Simulation summary

Ti3Te4 [C2/m]; r2SCAN+rVV10; volume: 24.6 Å³ per atom
WOSCl [#5]; DFT-r2SCAN; energy of formation: -1.43 eV per atom
Cs2IrInH6 [Fm-3m]; r2SCAN+rVV10; volume: 16.1 Å³ per atom
K₂BeSnSb₂ [#187]; DFT-r2SCAN; highest vibration at Γ, without the longitudinal shift: 459 cm⁻¹; frequency of the strongest infrared line: 459 cm⁻¹; share of the strongest infrared line in the strength of all: 36 %; strength of the strongest infrared line: 385 km/mol per formula unit; strength per volume of all the infrared lines: 5.64 km/mol per Å³
NaCu2S2 [P-3m1]; DFT-r2SCAN; density: 4.19 g/cm³; energy above competing phases: -12 meV/atom; cohesive energy: 3.60 eV/atom; states at Fermi level: 0.64 per eV per atom
SeI₂ [#136]; HSE06 with spin-orbit coupling; inversion energy by HSE06 (negative if inverted): 1.97 eV; band gap by HSE06 with spin-orbit coupling: 1.36 eV; topological band gap by HSE06: 0.00 eV
LiAgCeCl₆ [#149]; r2SCAN+rVV10; density: 3.49 g/cm³; energy above competing phases: 17 meV/atom; cohesive energy: 3.77 eV/atom
LiSrBi [#194]; r2SCAN+rVV10; mean electron mass: 0.37 electron masses